DFT results

At the TM level, FeRh3 [P63/mmc] (on the lattice of NbRh3) shows a density of states within about 0.2 eV of the Fermi level of 1.349 states/eV per atom, a spin polarisation near the Fermi level of 11.56 % and a largest spin moment on one atom of 3.186 μB.

According to PBEsol, B2 CoGa [Pm-3m] has a density of states within about 0.2 eV of the Fermi level of 0.698 states/eV per atom and a mean Fermi velocity of 2.639 10⁵ m/s.

At the r²SCAN level, YCu2AlGa [I4mm] (at 10 GPa) shows a density of states within about 0.2 eV of the Fermi level of 0.456 states/eV per atom.

According to LDA, Sc2ZrAs3 [I4/mmm] has a density of states within about 0.2 eV of the Fermi level of 0.308 states/eV per atom.

At the vdW-DF level, V3Mo4 [I4/mmm] shows a density of states within about 0.2 eV of the Fermi level of 0.628 states/eV per atom.

According to rev-vdW-DF2, TaPt2S2Se4 [P3m1] has a density of states within about 0.2 eV of the Fermi level of 0.290 states/eV per atom.

At the HSE06 level, fcc Pt (-2.4% uniaxial strain along [001]) (remark: doubtful: the run may have ended in a false, metastable or unconverged electronic or spin state) shows a density of states within about 0.2 eV of the Fermi level of 1.331 states/eV per atom and a mean Fermi velocity of 5.612 10⁵ m/s.

According to PBEsol, NiIrGe2 [P21/m] has a density of states within about 0.2 eV of the Fermi level of 0.353 states/eV per atom.

At the PBEsol level, LiO3 [Imm2] (+1.2% shear strain between [010] and [100]) shows a density of states within about 0.2 eV of the Fermi level of 0.189 states/eV per atom, a mean Fermi velocity of 3.525 10⁵ m/s, an energy relative to the unstrained cell of 0.128 meV/atom and a shear stress of 0.368 GPa.

According to HSE06, YC [Cmcm] has a density of states within about 0.2 eV of the Fermi level of 0.307 states/eV per atom and a mean Fermi velocity of 6.603 10⁵ m/s.

At the r²SCAN level, MoCr2Ge [Ama2] (-3% biaxial strain in the (010) plane, other dimensions held) shows a density of states within about 0.2 eV of the Fermi level of 0.606 states/eV per atom and a mean in-plane stress, positive in tension of -20.79 GPa.

According to optB86b-vdW, ScTiNi [P-62m] has a density of states within about 0.2 eV of the Fermi level of 0.778 states/eV per atom.